Simulation summary

crystal & symmetry & system & functional & volume [Å³/atom] \\
\hline
ordered Si$_{0.5}$Ge$_{0.5}$ & P-6m2, no. 187 & at p = 1.5 GPa & Tersoff (force field) & 20.9 \\